First-principles data

GaIn2N3 (space group P-3m1, #164), under 15 GPa pressure by DFT-HSE06 => theoretical Eg 2.07 eV